monoclinic ordered Mg0.5Zn0.5Cl2 (space group C2/m, No. 12), biaxially strained by +0.8% in the (100) plane
functional: MACE-MPA-0+D3(BJ) (machine-learned potential)
strain energy per atom: 0.783 meV per atom
average in-plane normal stress (+ tensile, − compressive): 0.730 GPa

GeSi3O8 (space group Cmmm), +0.8% biaxial strain in the (001) plane
functional: rigid-ion Morse (force field)
strain energy per atom: 1.438 meV per atom
average in-plane normal stress (+ tensile, − compressive): 3.253 GPa